| compound | symmetry | case | functional | remark | activation energy for Ir-vacancy-mediated diffusion at equilibrium under Ir-rich conditions, referenced to the most stable site [eV] | activation energy for Ir-vacancy-mediated diffusion at equilibrium under O-rich conditions, referenced to the most stable site [eV] |
|---|---|---|---|---|---|---|
| IrO2 | P42/mnm | dissolved Mo, rich limits set by the pure elements or spontaneous vacancies, ignoring other compounds | r2SCAN meta-GGA | this method missed its lab check; this route is in doubt | 7.93 | 5.08 |